First-principles data

Formula; Space group; System; Functional; Remark; Computed electronic band gap [eV]; expt.
trigonal Ca₃Ga₃Si₂SbO₁₄; P321; -; r2SCAN; -; 4.34; -
hexagonal WSe₂; P6̄m2; -1.5% (0001) biaxial strain; HSE06+D3; -; 1.67; WSe2 (phase not stated): band gap 1.2 eV (indirect, bulk, p-type)
rhombohedral Al₆C₃N₂; R3̄m; 12 GPa; PBEsol; -; 0.00; -
tetragonal La₂Cu₂Se₅; P4₂/m; -; BEEF-vdW; -; 0.00; -
hexagonal Au₉InSn₂; P6̄m2; +3% (0001) biaxial strain; TPSS; -; 0.00; -
FeIrN4; P21212; -; PBEsol+DMFT; -; 0.00; -
rhombohedral HfPd₄Al₃; R3̄m; -; WC; -; 0.00; -
BaLa2PdO5; P4/mbm; -; HSE06; -; 4.33; -
tetragonal GeSe₂; P4₁2₁2; -; GW (G0W0 from HSE06); -; 2.52; GeSe2 (amorphous): optical gap 2.2 eV (optical absorption)
Ti6Y2N; P-3m1; at 4.5 GPa; PBEsol+DMFT; -; 0.00; -
triclinic Ta₆S; P1̄; -; r2SCAN; -; 0.00; -
monoclinic CsSbH; C2/m; -; HSE06; -; 0.97; -
monoclinic AgCd₂AlS₄; C2; -; PBEsol; -; 1.21; -
trigonal ZnS; P3m1; +2% (101̄0) biaxial strain; GW (G0W0 from r2SCAN); -; 3.36; unstrained ZnS (β (cubic)): band gap 3.6 eV (direct)
orthorhombic NaAg₃ZrSe₂S₂; Cmm2; -; AM05; -; 1.27; -
trigonal HfSnSe₄; P3̄m1; -1% (0001) biaxial strain; LDA; doubtful: the gap is so narrow that the bands may be crossed or inverted; 0.04; -